Calculated properties

bare copper (111) substrate, band of the rock of CH3 bonded to N (the 3rd highest in wavenumber of 3 such; one mode per cell) at the reacting site after the step SiMe3(NMe2) → SiMe3* + NMe2*, cell area 0.9 nm²
functional: PBEsol
remark: not checked against measurements; the product may have lower forms
out-of-plane IR intensity per cell: 0.0 km/mol